Task: estimate the HISS result for regular Al-O bond near the a-HfO2/a-Al2O3 interface (0.3 Å into the amorphous Al2O3 from interface 2, total charge 0, reaction: Al-O + H2O → Al-OH + H-O) (remark: one path at one site in one model; not checked against measurements).
Answer: forward energy barrier 0.83 eV, reverse activation energy 0.12 eV and total-energy change from initial to final state 0.71 eV